Computed values

formula; case; functional; remark; result
InGaZnO4 in the amorphous phase; O atom (neighbours Zn at 1.91 Å (which has 4 O), Zn at 1.96 Å (5 O), Zn at 1.99 Å (5 O), Zn at 2.07 Å (4 O)), defect-free, melt-quenched sample 6; r2SCAN ΔSCF; "not checked against measurements; a learned potential made the glass"; core-level O 1s binding-energy shift (relative to its element's mean in the defect-free film) 0.05 eV
α-cristobalite SiO2 (101) with silanol number αOH = 4.9 nm⁻² (single silanols); "O atom (in Cl3HOTa; bonded to H and Ta; accepting an H bond from O) of the adsorbed product of the step O-TaCl4* + H2O → O-TaCl3(OH)* + HCl (earlier: TaCl5 binds at O-H and loses Cl as HCl), at a coverage of 0.61/nm²"; r2SCAN ΔSCF on r2SCAN+rVV10 geometries; "not checked against measurements; the product may have lower forms"; "core-level O 1s binding-energy shift (relative to O bonded to 2 H in gaseous H2O) -1.63 eV; initial-state part of the O 1s shift (relative to O bonded to 2 H in gaseous H2O) 1.35 eV; final-state (screening) part of the O 1s shift (relative to O bonded to 2 H in gaseous H2O) -2.98 eV"